With DD-RSH-CAM, we obtain for a Bi_Se center in ordered Mg0.125Zn0.875Se [F-43m] (ordered alloy, 16e site, CN = 4 (Zn), mean bond 2.47 Å) (remark: this method missed its lab check on levels) a photoluminescence linewidth at room temperature for recombination of a valence-band hole with the defect in charge state -1 of 0.34 eV.
Calculations on Bi on Se's site in zinc-blende ZnSe [F-43m] with HSE06 (remark: not checked against measurements) yield a photoluminescence linewidth at room temperature for recombination of a valence-band hole with the defect in charge state -1 of 0.32 eV.